Computed values

At the revTPSS level, Sc2MnAlC [P4/mmm] (remark: doubtful: it includes the strain energy of another functional's geometry) shows a mixing energy relative to Mn3AlC and Sc3AlC in the Pm-3m structure of 11.48 meV/atom.
According to r²SCAN, tetragonal Sc5MnAl2C2 [I4/mmm] (remark: doubtful: the cell and its end members may not have kept one structure) has a mixing energy relative to Mn3AlC and Sc3AlC in the Pm-3m structure of 29.52 meV/atom.